According to PBE0-D3(BJ)/SMD//B3LYP-D4 with 12 explicit outer waters, the inner-sphere complexation of [RuI(H2O)5]²⁺ with I⁻ in water to give [RuI2(H2O)4]⁺ and H2O (remark: the same calculation in ωB97M-V/SMD missed its lab check; the method's mean absolute error on like measurements is 3.3 log units) has a log₁₀ K_bind (25 °C) of 3.2. According to r²SCAN-D4/SMD//B3LYP-D4 with 12 explicit outer waters, the complexation equilibrium [Ru(C2O4)(H2O)4](aq) + C2O4²⁻(aq) ⇌ [Ru(C2O4)2(H2O)2]²⁻(aq) + 2 H2O (ligand, in any protonation state: oxalate) (remark: the same calculation in ωB97M-V/SMD missed its lab check; the method's mean absolute error on like measurements is 2.9 log units) has a log₁₀ K_bind (25 °C) of 5.6. According to DLPNO-CCSD(T)/CBS//B3LYP-D4 plus ωB97M-V/SMD solvation with no outer waters, the aqueous equilibrium [Pt(SO4)(H2O)3] + SO4²⁻ ⇌ [Pt(SO4)2(H2O)2]²⁻ + H2O (ligand, in any protonation state: sulfate) (remark: the same calculation in ωB97M-V/SMD missed its lab check; the method's mean absolute error on like measurements is 9.5 log units) has a log₁₀ K_bind (25 °C) of 11.3. At the ωB97M-V/SMD//B3LYP-D4 with no outer waters level, the reaction [Sn(C3H4N2)(H2O)3]²⁺ + C3H4N2 ⇌ [Sn(C3H4N2)2(H2O)2]²⁺ + H2O in aqueous solution (ligand, in any protonation state: imidazole) (remark: this method missed its lab check; the method's mean absolute error on like measurements is 9.3 log units) shows a log₁₀ K_bind (25 °C) of 3.4 and a standard free energy of reaction (ΔG°_r, 25 °C) of -19.3 kJ/mol. According to ωB97M-V/SMD//B3LYP-D4 with no outer waters, [VO(H2O)5]²⁺(aq) + C2H4O7P2⁴⁻(aq) ⇌ [VO(C2H5O7P2)(OH)(H2O)2]²⁻(aq) + 2 H2O (ligand, in any protonation state: 1-hydroxyethane-1,1-diphosphonate) (remark: this method missed its lab check; the method's mean absolute error on like measurements is 9.3 log units) has a log₁₀ K_bind (25 °C) of 42.0 and a standard free energy of reaction (ΔG°_r, 25 °C) of -239.6 kJ/mol. At the ωB97M-V/C-PCM//B3LYP-D4 with no outer waters level, the conversion of [Ca(H2O)9]²⁺ to dissolved [Ca(SO4)(H2O)7] in water with uptake of one SO4²⁻ and loss of 2 H2O (ligand, in any protonation state: sulfate) (remark: the same calculation in ωB97M-V/SMD missed its lab check) shows a log₁₀ K_bind (25 °C) of 13.2. According to PBE0-D3(BJ)/SMD//B3LYP-D4 with 12 explicit outer waters, [Bi(NH2OH)(H2O)7]³⁺(aq) + NH2OH(aq) ⇌ [Bi(NH2OH)2(H2O)6]³⁺(aq) + H2O (ligand, in any protonation state: hydroxylamine) (remark: the same calculation in ωB97M-V/SMD missed its lab check; the method's mean absolute error on like measurements is 3.3 log units) has a log₁₀ K_bind (25 °C) of 3.3. At the ωB97M-V/SMD//B3LYP-D4 with 12 explicit outer waters level, the displacement of one H2O from aqueous [V(H2O)6]³⁺ by SO4²⁻ to form [V(SO4)(H2O)5]⁺ (ligand, in any protonation state: sulfate) (remark: this method missed its lab check; the method's mean absolute error on like measurements is 2.5 log units) shows a log₁₀ K_bind (25 °C) of 5.0 and a standard free energy of reaction (ΔG°_r, 25 °C) of -28.5 kJ/mol.